First-principles data

| formula | space group | case | functional | remark | onsite force constant Φii of the chromium atom along any direction [eV/Å²] |
|---|---|---|---|---|---|
| zinc blende boron monophosphide | F-43m | chromium interstitial defect, uncharged | HSE06 hybrid DFT | from a small supercell, whose images affect the defect strongly | 26.2 |
| C | Fd-3m | Cr on C's site, neutral, 2 unpaired electrons | HSE06 hybrid DFT | from a small supercell, whose images affect the defect strongly | 38.3 |